{"compound": "otherwise H-covered Si(110)", "system": "reaction SiH3Cl(g) → SiH2Cl* + H* (dissociative adsorption) at two bonded surface atoms (bare Si and bare Si), 1.25 nm² cell", "method": "HSE06-D3(BJ)//r²SCAN+rVV10 with a ωB97M-V cluster correction", "remark": "r2SCAN+rVV10 missed its lab check on barriers", "surface reaction barrier from the adsorbed reactant, E_act [eV]": 0.29, "transition-state energy relative to the separated reactants [eV]": -0.18, "ΔE‡_rev [eV]": 2.26, "energetic span δE, max(E_j − E_i) with state j after state i [eV]": 0.29}
{"compound": "uncovered Ru(0001) surface", "system": "reaction MoO2Cl2 → MoOCl2* + O* (dissociative adsorption), 1.01 nm² cell", "method": "RPBE//r²SCAN+rVV10", "remark": "r2SCAN+rVV10 missed its lab check on barriers; a higher saddle may lie on the way; the saddle covers only a later part of the step; the saddle may be that of another motion", "surface reaction barrier from the adsorbed reactant, E_act [eV]": 0.40, "transition-state energy relative to the separated reactants [eV]": -0.73}
{"compound": "otherwise H-covered Ge(001)-2×1", "system": "reaction C2H2(g) → C2H2* (addition to dangling bonds; one C atom bonds to each site) at the two atoms of one dimer (bare Ge and bare Ge), 2.56 nm² cell", "method": "RPBE//r²SCAN+rVV10", "remark": "r2SCAN+rVV10 missed its lab check on barriers", "surface reaction barrier from the adsorbed reactant, E_act [eV]": 0.20, "transition-state energy relative to the separated reactants [eV]": 0.18, "ΔE‡_rev [eV]": 1.53}
{"compound": "methylated amorphous SiO2 (a model of SiOCH), with 2.8 Si-CH3 and 1.4 OH per nm²", "system": "reaction Mo(MeCp)(CO)2(NO) → Mo(MeCp)(CO)(NO)* + CO (Mo(MeCp)(CO)2(NO) = dicarbonyl(methylcyclopentadienyl)(nitrosyl)molybdenum), 1.45 nm² cell", "method": "r²SCAN+rVV10", "remark": "this method missed its lab check on barriers; from a constrained structure, not a true saddle; one patch of a glass that a learned potential made; the slab may have a lower form", "E_TS − E_IS, with the adsorbed state as initial state (IS) [eV]": 1.81, "transition-state energy relative to the separated reactants [eV]": 0.98}
{"compound": "fluorinated alpha-Al2O3(0001), 15.3 F/nm²", "system": "ligand transfer F* + Si(CH3)3(NMe2) → NMe2* + SiF(CH3)3, which hands NMe2 to a top Al atom (originally bonded to 3 O and 3 F), 1.37 nm² cell", "method": "rev-vdW-DF2//r²SCAN+rVV10", "remark": "r2SCAN+rVV10 missed its lab check on barriers; a higher saddle may lie on the way; a surface atom is also pulled from its site", "forward activation barrier starting from the adsorbed reactant [eV]": 2.21, "transition-state energy relative to the separated reactants [eV]": 1.79, "barrier for the reverse step, starting from the adsorbed products [eV]": 0.46}
{"compound": "β-Si3N4(0001) with mixed OH/NH termination (6.0 and 6.0 groups per nm², respectively)", "system": "reaction O-H* + Ru(cymene)(chd) → O-Ru(chd)(cymene·H)* (Ru(cymene)(chd) = (1,3-cyclohexadiene)(p-cymene)ruthenium), 1.50 nm² cell", "method": "r²SCAN+rVV10", "remark": "this method missed its lab check on barriers; a lower path may exist; the saddle may be that of another motion; the slab has a lower form", "E_TS − E_IS, with the adsorbed state as initial state (IS) [eV]": 1.67, "transition-state energy relative to the separated reactants [eV]": 0.79}
{"compound": "hydroxylated monoclinic ZrO2(-111), with 4.5 bridging OH per nm², carrying the product of O-H* + MoO2Cl2 → O-MoO2Cl* + HCl", "system": "reaction MoO2Cl* + H2 → (MoO2Cl·H2)* (with its H-H bond parted), 1.33 nm² cell", "method": "r²SCAN+rVV10", "remark": "not checked against measurements; the precursor's own reaction is doubtful", "E_TS − E_IS, with the adsorbed state as initial state (IS) [eV]": 1.79, "transition-state energy relative to the separated reactants [eV]": 1.60}
{"compound": "clean TiO2-terminated (001) surface of tetragonal SrTiO3", "system": "etch step CF3I(g) → CF3 (on 1 O and 1 Ti) + I (on 1 Ti) (CF3I breaking its C-I bond), 1.21 nm² cell", "method": "rev-vdW-DF2//r²SCAN+rVV10", "remark": "not checked against measurements", "forward activation barrier starting from the adsorbed reactant [eV]": 1.88, "transition-state energy relative to the separated reactants [eV]": 1.45, "activation barrier in the reverse direction [eV]": 3.67, "highest overall barrier between any state and a later state on the energy profile [eV]": 1.88}